TiF4 adsorbed on Al-terminated γ-TiAl(110) precovered with 8.8 CH3 per nm², surface cell area 1.37 nm²
functional: rev-vdW-DF2
remark: the surface itself rearranges; the layer rearranges into a higher form than its reference, and a lower one may exist; the layer has a lower arrangement that the search missed; the search may have missed a lower arrangement of the layer; may include a further rebuilding of the surface; the layer is metastable
shortest bond from adsorbate Ti to surface Ti: 2.65 Å
shortest bond from adsorbate Ti to surface Al: 2.75 Å
shortest bond from adsorbate F to surface Al: 1.87 Å
longest Ti-F bond length within the adsorbate: 2.01 Å

(001)-oriented ferroelectric PbZr$_{0.5}$Ti$_{0.5}$O$_3$ film (P4mm) sandwiched between short-circuited cobalt-terminated CoAl(001) electrodes, 16 cation planes thick, ending in (Zr,Ti)O2 below and PbO above, ordered alloy, CsCl-type CoAl strained to fit the film, abrupt single-domain model, polarized away from the top interface, at the interface that the polarization points away from
functional: r²SCAN+rVV10
remark: not checked against measurements
distance from the film's outermost cations to the electrode's first plane: 2.33 Å
buckling of the electrode's first plane: 0.21 Å
Bader charge of the nearer half of the electrode: 1.55 e/nm²
mean Bader charge of the film's outermost O: -1.17 e
greatest height of the film's O beyond its outermost cations: 0.47 Å

bixbyite yttrium sesquioxide, Ca atom occupying an Y lattice site adjacent to a Si atom occupying an Y lattice site, charge -1, spin 1/2, on the Y site with 6 O at a mean 2.28 Å and the Y site with 6 O at a mean 2.28 Å, about C1 symmetry, nucleus: O with 4 Y at 2.22 to 2.37 Å, 2.37 Å from the atom with the most spin
functional: r²SCAN on HSE06 geometries
remark: this charge is never the stable one; in a test radical the isotropic part was over 25% off the all-electron value
isotropic ¹⁷O hyperfine coupling a: -18.6 MHz
axial ¹⁷O hyperfine coupling b (A∥ = a + 2b): -3.40 MHz

monoclinic ZrO2 in P21/c, Ga on Zr's site next to Sc on Zr's site, charge -1, spin 1/2, about C1 symmetry, nucleus: O with 1 Ga at 2.11 Å, 1 Zr at 2.28 Å and 1 Sc at 2.29 Å, with the most spin
functional: r²SCAN on HSE06 geometries
remark: this charge is never the stable one
quadrupole coupling eQVzz/h of ¹⁷O: -13.6 MHz
net spin on the atom (in its Voronoi cell): 0.839 electrons

isolated Co(ads) at step B (triangular microfacet) of Ni(111)
functional: transition-state theory on RPBE
remark: the same calculation in r2SCAN+rVV10 missed its lab check on barriers; the adatom is metastable, as it's lower once it enters or rearranges the surface; only a scale, as the barrier is under 3 kT
rate per path of hopping on the terrace (250 °C): 2.6e+11 s⁻¹
rate per path of hopping on the terrace (400 °C): 4.3e+11 s⁻¹

GeSi3 in P-4m2, Mg on Ge's site, an ordered alloy
functional: DD-RSH-CAM
remark: a charge may not be stable; this method missed its lab check
transition level below conduction band (-1/-2): 0.19 eV

hydroxylated β-Ga2O3(010), with 5.8 terminal OH and 5.8 bridging OH per nm², etch step *Ga + *OH + HI(g) → *Ga-I + H2O(g) (HI turning OH into H2O), 1.37 nm² cell
functional: r²SCAN+rVV10
change in the cell's outward dipole (after the step, with any gaseous product gone, from the surface before the step): -0.39 e Å

NH$_2$/NH$_3$-terminated GaN(0001) (3:1, one adsorbate on each top Ga atom), O atom (in CHO2, which has no bond to the surface; bonded to C; accepting 2 H bonds from N; one of 2 alike) of reacted HCOOH (split into CHO2 (with no bond to the surface) and H (on N)), adsorbed at a surface density of 0.95 × 10¹⁴ per cm²
functional: r²SCAN ΔSCF on r²SCAN+rVV10 geometries
remark: not checked against measurements; the slab has an unscreened polarization field; other products may be lower
core-level O 1s binding-energy shift (relative to O bonded to C in gaseous HCOOH): -4.08 eV
initial-state part of the O 1s shift (relative to O bonded to C in gaseous HCOOH): -2.23 eV
final-state (screening) part of the O 1s shift (relative to O bonded to C in gaseous HCOOH): -1.85 eV

pristine (10$\bar{1}$0) face of AlN, ordered monolayer of the carboxylic acid C7HF5O2 (R-COOH → RCOO* + H*, R = pentafluorophenyl, H* on a surface anion), areal density 2.59 nm⁻², 2-molecule supercell
functional: rev-vdW-DF2
remark: this kind of calculation missed its lab check; such changes were mostly too negative
change in work function on coating (the step in the vacuum level, with no band bending): -0.75 eV

Mg3CdTe4 in P-43m, C on Cd's site, an ordered alloy
functional: G0W0@r²SCAN + r²SCAN+rVV10 relaxation energies
remark: spin-orbit coupling matters here, and is left out; a charge may not be stable; the host's gap may be too narrow; not converged with the cell's size; not checked against measurements
transition level above valence band (0/-1): 2.71 eV
transition level above valence band (-1/-2): 2.73 eV

Ru(CH2CHCHCH2)(PhEt) adsorbed on Ru(0001) precovered with 1.3 PhEt per nm², 1.59 nm² cell, PhEt: ethylbenzene
functional: rev-vdW-DF2
remark: an adsorbate's ring lies on the surface, and has nearly left its metal
work function change on adsorption: -0.41 eV

gas-phase SiHCl$_3$ activation by RhH(CO)$_3$ through oxidative addition to yield RhH$_2$(SiCl$_3$)(CO)$_3$
functional: r²SCAN-D4//ωB97X-D3(BJ)
remark: the same calculation in ωB97M-V missed its lab check on transition metals' reaction enthalpies
reaction enthalpy at 298 K: -76.6 kJ/mol

clean GaAs (110) facet, neutral Be atom on Ga's site, 1.35 nm² surface cell
functional: HSE06-D3(BJ)//r²SCAN+rVV10
remark: r2SCAN+rVV10 missed its lab check; its electronic state is in doubt
segregation energy from the sixth atomic layer to the top atomic layer (negative if favourable): 0.01 eV
segregation energy from the sixth atomic layer to the second atomic layer (negative if favourable): 0.10 eV
segregation energy from the sixth atomic layer to the third atomic layer (negative if favourable): -0.02 eV
segregation energy from the sixth atomic layer to the fourth atomic layer (negative if favourable): -0.02 eV

ferroelectric Pca2_1 HfO$_2$(001) film sandwiched between Cu(111) electrodes under short-circuit conditions, thickness 8 cation planes, fcc-Cu strained in plane to the ferroelectric, atomically sharp interfaces, monodomain, polarization with respect to the cubic fluorite phase
functional: RPBE on r²SCAN+rVV10 geometries
remark: not checked against measurements; the electrode is strained by up to 5.3%
out-of-plane electric field in the film (negative if it opposes the polarization): 3.3 MV/cm

Ta$_2$Si (ditantalum silicide) in I4/mcm, no. 140, free-standing wire, 0.65 nm across and running along [110],, 18 atoms/cell, cell formula Ta$_{12}$Si$_6$, 300 K, I ∥ wire axis
functional: PBEsol on rescaled r²SCAN geometries
remark: not checked against measurements
ballistic conductance (Fermi level shifted by -0.2 eV): 1.00 G₀
ballistic conductance (Fermi level shifted by -0.1 eV): 1.07 G₀
ballistic conductance (Fermi level shifted by +0.1 eV): 1.93 G₀
ballistic conductance (Fermi level shifted by +0.2 eV): 1.93 G₀

diamond(100)-(2×1), with one H on each dimer atom, after replacing 4.0 H per nm² by Cl, 1.01 nm² surface cell
functional: HSE06//r²SCAN+rVV10
remark: r2SCAN+rVV10 missed its lab check on level shifts
highest occupied level of the slab's upper half (relative to vacuum): -6.32 eV
lowest unoccupied level of the slab's upper half (relative to vacuum): -0.84 eV